compound & space group & case & method & remark & result \\
\hline
Pt2CdZn & #123 & - & RPBE + Boltzmann transport & the same calculation in r2SCAN missed its lab check & phonon-limited resistivity at 673 K (along a) 10.7 μΩ cm; phonon-limited resistivity at 673 K (along c) 7.18 μΩ cm; phonon-limited resistivity at 673 K (averaged over directions) 9.18 μΩ cm \\
α-quartz SiO2 & P3221 & C on Si's site next to interstitial Li, charge -1, C1 symmetry, local vibrational mode: the 2nd highest of 3, an asymmetric O-C-O stretch, in a phonon gap & r²SCAN & its lab check passed, but had no case like this & harmonic wavenumber 1018 cm-1; harmonic wavenumber (¹³C in place of ¹²C at the defect's C) 999 cm-1 \\
HfSiSe & P4/nmm & r2SCAN structure & LAK + Boltzmann transport with a constant mean free path & not checked against measurements & transverse orbital magnetoresistance Δρ/ρ (averaged over three axes, with field times mean free path at 100 T nm) 5.3 %; transverse orbital magnetoresistance Δρ/ρ (averaged over three axes, with field times mean free path at 1000 T nm) 150 %; longitudinal orbital magnetoresistance Δρ/ρ (averaged over three axes, with field times mean free path at 100 T nm) 3.4 %; longitudinal orbital magnetoresistance Δρ/ρ (averaged over three axes, with field times mean free path at 1000 T nm) 43 % \\
initially bare wurtzite ZnO(10-10) after O → 2 Br substitution of 6.0 O per nm² & - & 1.34 nm² surface cell & RPBE//r2SCAN+rVV10 & - & shift of the vacuum level from the unmodified surface (against the potential deep in the slab) 1.25 eV \\
Cu2O(100) with 5.6 bridging OH per nm² (a model of copper's native oxide) & - & reaction O-[C6H11]* + Hf(NMe2)4 → O-Hf(NMe2)3* + [C6H11]NMe2 (Hf(NMe2)4 = tetrakis(dimethylamido)hafnium) at a full inhibitor layer of 3-hexyne (bound by hexyne + H* → C6H11*; 2.8 per nm²), 1.43 nm² cell & optB88-vdW//r2SCAN+rVV10 & not checked against measurements & reaction energy (from the separated reactants to the adsorbed products) 2.20 eV; reaction energy (from the separated reactants to the separated products) -0.50 eV \\
otherwise Cl-saturated Si(001)(2×1) containing rebonded SB steps & - & reaction CH3* + H* → CH4(g) (recombinative desorption) at two neighbouring rebonded atoms at a step's foot (Si-CH3 and Ge-H), 4.73 nm² surface cell & HSE06-D3(BJ)//r2SCAN+rVV10 & r2SCAN+rVV10 missed its lab check on barriers & activation barrier 2.67 eV; reverse barrier (from the adsorbed products) 1.00 eV \\
free-standing (011) slab of nonpolar orthorhombic (Pbcn) ZrO2 with 5 cation layers & - & indices based on a 5.0 × 5.6 × 5.2 Å unit cell, bare surfaces & r2SCAN+rVV10 & not checked against measurements; the Pbcn crystal isn't quite a minimum; it may have no barrier to the lower form; only metastable; the k-mesh can miss a band edge & ionisation energy (mean of both faces) 6.62 eV; electron affinity (mean of both faces) 2.12 eV; computed band gap (counting any surface states) 4.5 eV \\
Si-O bond-breaking step for hydridosilsesquioxane (cluster model SiH2(OH)-OSiH3) reacting with F⁻ in water & - & associative pathway, 3 additional explicit waters, etchant concentration 1 mol/L & DLPNO-CCSD(T)/CBS//B3LYP-D4 plus ωB97M-V/SMD solvation & this method missed its lab check; rough, as its top isn't a saddle & Gibbs energy barrier at 25 °C (largest rise from the reactants or any minimum reached first) 65.3 kJ/mol; log10 of the Eyring rate per bond in s⁻¹ (25 °C, 1 mol/L of etchant) 1.4 \\